## O dangling bond (backed by one Hf) with F in place of the O near the interface of amorphous HfO2 on monolayer WS2, 2.0 Å from interface 1 on the amorphous HfO₂ side
HSE06+D3(BJ) results
remark: one site in one model; shallow levels aren't counted
stable charge state q for all Fermi levels in the gap of the WS₂ monolayer: 0.00 e